{"formula": "magnetite (Fe3O4)", "sg": "Fd-3m", "xc": "r²SCAN", "remark": "not the ground state", "magnetic moment [μB per atom]": 2.00, "experimental value": "saturation moment per atom = 0.6 μB (spinel, from saturation magnetisation)"}